Simulation summary

SeW2 (#12) by DFT (PBEsol) → ΔE_f 0.08 eV/atom
CTe2 (#60), pressure: 0.5 GPa by rVV10 (remark: without LO-TO splitting) → highest optical phonon frequency at Γ 1058 cm⁻¹
Pb2CdSnSe4 (R3m) by DFT (PBEsol) → ΔE_f -0.49 eV/atom
ordered SnSe1.25Te0.75 (#156), cell parameters taken from W4Se5Te3 by HSE06 hybrid DFT → calculated E_g 0.00 eV
BCaCo3Cu (#191), ε_biax = -1.5% in the (0001) plane by PET-OMat-S (machine-learned potential) → total energy per atom referenced to zero strain 3.194 meV per atom, average in-plane stress (σ_xx + σ_yy)/2 (tensile > 0) -2.708 GPa
Co2Pb5 (#166) by DFT (PBEsol) → DOS within ~0.2 eV of E_F 0.668 states/eV per atom, G_Hill 24.69 GPa, VRH Young's modulus 66.32 GPa, C11 99.89 GPa, C12 52.44 GPa, C13 55.62 GPa
Cu3Mo (#59) by DFT (PBEsol) → ΔE_f 0.34 eV/atom
N3W2Zr2 (#12), ε_[100] = +1.6%, uniaxial by HISS → mean atomic volume 12.2 Å^3/atom
PtSSe (R-3m), R-3m order with 38% unlike pairs by GFN1-xTB (tight binding) (remark: doubtful: it includes the strain energy of another functional's geometry) → energy relative to the R-3m ordering with 25% unlike pairs 0.290 meV per atom
AgLiSi2 (#187) by DFT (PBEsol) → mean atomic volume 29.9 Å^3/atom
Al6TaW2 (#21) by r2SCAN meta-GGA → unit-cell parameter a 4.902 angstrom, lattice parameter b 8.446 angstrom, c-axis lattice parameter 6.795 angstrom, volumetric mass density 8.388 g/cm^3, mean nearest-neighbour (NN) spacing 2.634 angstrom
Al2Lu3NY3 (#42) by HISS → mean atomic volume 23.7 Å^3/atom